When a Mg substitutional on In in tetragonal InGa3 (P4mm) (1 out of 8) is calculated with vdW-DF-cx (remark: doubtful), the density of states within about 0.4 eV of the Fermi level is 0.383 states/eV per atom.

When the (001) facet of monoclinic In2O3 (C2/m) (film thickness 13.2 Å) is calculated with DFT-LDA (remark: doubtful: it includes the strain energy of another functional's geometry), the surface energy is 1.09 J/m2.

We ran HSE on a neutral Cu vacancy in Pd5Cu2Sb (C2/m) (32-atom cell) and found that its density of states within about 0.4 eV of the Fermi level is 0.272 states/eV per atom.

When a Mn substitutional on Cr (site 1 of 2) in rhombohedral CaCr2HfO6 (R3) (1 out of 8) is calculated with GGA-PBEsol, the net spin moment of the cell is 1 μB and the largest spin moment on one atom is 3.152 μB.

When Be substituting for Ge in Ag2GeS3 (Cm) (1 in 6) is calculated with r2SCAN+D3(BJ)-ATM (remark: doubtful), the net spin moment of the cell is 0.434 μB and the largest spin moment on one atom is 0.051 μB.

When monoclinic Ba2SiS4 (P2_1/m) is calculated with DD-PBE0, the calculated widest gap near the Fermi level is 4.696 eV and the calculated gap between filled and empty levels is 4.696 eV.

We ran GGA-PBEsol on the (100) surface of K2HOBr (P21/m) (19.0 Å film) and found that its ionization energy is 4.49 eV.

We ran GGA-PBEsol on a Sn substitutional on Si in orthorhombic CaLaGaSi (Amm2) (1 out of 7) and found that its density of states within about 0.4 eV of the Fermi level is 0.564 states/eV per atom.

We ran HSE on FrLuSe2 (R-3m) and found that its volume is 32.3 Å³/atom.

When a neutral vacancy on the Y sublattice in cubic Cs2LiYI6 (Fm-3m) (40-atom supercell) is calculated with DSH (remark: doubtful), the net spin moment of the cell is 3 μB and the largest spin moment on one atom is 0.287 μB.

We ran N12 on triclinic MoNCl3 (P-1) and found that its calculated band gap is 1.63 eV.

We ran HISS on a neutral S-on-Hg antisite defect in orthorhombic Cd4Hg2S5Te (C222) (24-atom supercell) and found that its calculated widest gap near the Fermi level is 1.940 eV and its calculated gap between filled and empty levels is 1.940 eV.

When P substituting for C in MgLa2CoC (P4/mmm) (1 in 6) is calculated with vdW-DF3-opt2 (remark: doubtful: it includes the strain energy of another functional's geometry), the substitution energy is -1.44 eV.

We ran r²SCAN on tetragonal Ni4In2SnBi5 (P-42m) and found that its density is 9.990 g/cm³, its mean distance to the nearest neighbour is 2.789 Å, its lattice constant a is 6.449 Å, its lattice constant c is 6.506 Å, its mean distance from Sn to its 4 nearest neighbours is 2.765 Å and its mean distance from Bi to its 4 nearest neighbours is 2.802 Å.

We ran MACE-MPA-0 (machine-learned potential) on rhombohedral YBiO3 (R-3) and found that its volume is 16.1 Å³/atom.

We ran DFT-LDA on a neutral vacancy on the Ru sublattice in monoclinic Hf2RuSi2 (C2/m) (30-atom supercell) and found that its density of states within about 0.4 eV of the Fermi level is 0.516 states/eV per atom.

When Sr2Pt4PdGa3 (P-4m2) is calculated with optB88-vdW, the density of states within about 0.4 eV of the Fermi level is 0.445 states/eV per atom.

We ran rVV10 on an Ag substitutional on Hf in 1T-HfTe2 (1 out of 9) and found that its substitution energy is 2.94 eV.

We ran GGA-PBEsol on the (110) facet of cubic TlCl (Fm-3m) (film thickness 11.2 Å) and found that its ionization energy is 5.21 eV.

When monoclinic Ta6WC7 (C2/m) is calculated with DFT-LDA, the density of states within about 0.4 eV of the Fermi level is 0.349 states/eV per atom.

When Ga substituting for Al (next to 2 Al and 6 Au) in La2Au7Al3 (P2/m) (1 in 6) is calculated with vdW-DF-C09, the density of states within about 0.4 eV of the Fermi level is 0.454 states/eV per atom.

When NiPS (Pca21) is calculated with r²SCAN, the density of states within about 0.4 eV of the Fermi level is 0.570 states/eV per atom.

We ran GAM on the (10-10) facet of hexagonal Hf3PtCu2Zn3 (P-62m) (film thickness 5.9 Å) (remark: doubtful: it includes the strain energy of another functional's geometry) and found that its surface energy is 2.29 J/m2.

When the (11-20) facet of trigonal TiCo2P2 (P-3m1) (film thickness 3.6 Å) is calculated with DFT-LDA (remark: doubtful: the result may owe much to the strain of another method's geometry), the largest spin moment on one atom is 0.937 μB.